{"compound": "Be3B2O3N2", "space_group": "Cmc21, No. 36", "method": "PBE", "net magnetic moment μ [Bohr magnetons per atom]": 0.00}